Simulation summary

Sn3In3Y10 (P-62m, #189), neutral Y vacancy defect (next to 3 In, 3 Sn and 2 Y), 32 atoms per supercell, pure elements as reference by HSE06 hybrid DFT (remark: doubtful: it includes the strain energy of another functional's geometry) → defect formation enthalpy ΔHf 3.1 eV